Simulation summary

PBE0 gives ordered Mg0.5Zn1.5TiO4 (C2/c) a calculated least direct gap of 4.64 eV and a density of 4.92 g/cm³.
r2SCAN+U predicts that LiScMo3O8 (lithium scandium molybdenum oxide) (P3m1) has a volume of 10.8 Å³ per atom.
DFT-r2SCAN predicts that NaLiHgS2 (P3m1) has a formation energy of -0.96 eV per atom.
DFT-r2SCAN predicts that PdAu2 intermetallic (C2/m) has a magnetic moment of 0.00 μB per atom.